DFT results

Q: What does MACE-MPA-0 (machine-learned potential) give for monoclinic Sc-Pd compound Sc₃Pd₇ (space group C2/m, no. 12)?
A: The mean atomic volume is 17 A^3/atom.